1. a Ge vacancy near the interface of GeO2 on Ge(001), 2.1 Å into the Ge from interface 1, at a site bonded to 4 Ge: HISS (remark: one site in one model; shallow levels aren't counted; the defect moves or rebonds away from this site; includes a wider rearrangement of the stack) thermodynamically stable charge state with the Fermi level at the Ge valence band maximum 0.00 e, defect charge state with the Fermi level at the Ge conduction band edge -2 e